Computed values

Within RPBE, CoGe2NiPd2Si2 (Pm) (remark: doubtful: it includes the strain energy of another functional's geometry) is found to have a formation energy of -0.3 eV per atom.
Within r²SCAN, SrPbRu2O6 (I-42m) (remark: doubtful: it includes the strain energy of another functional's geometry) is found to have a formation energy of -1.6 eV per atom.